Formula; System; Theory; Remark; Quadrupole interaction constant C_Q of the ⁷¹Ga nucleus [MHz]
InGaZnO4 (amorphous, quench rate = 3 K/ps); "Ga atom (bonded to 5 O; to 4 O without the defect; 3.33 Å from the defect) at an O vacancy holding one H (charge +1; as H on metal; the missing O was bonded to 2 In and 1 Zn; nearest metals Zn at 1.8 Å, In at 2.1 Å, In at 2.1 Å, Ga at 3.3 Å and Zn at 3.5 Å)"; HSE06 on r2SCAN geometries; "such values missed their lab check; a learned potential made the glass"; -12.9
amorphous form of Ga2O3; Ga atom (bonded to 4 O at 1.87 to 1.91 Å), defect-free, melt-quenched sample 4; LAK on r2SCAN geometries; "such values missed their lab check; a learned potential made the glass"; -17.9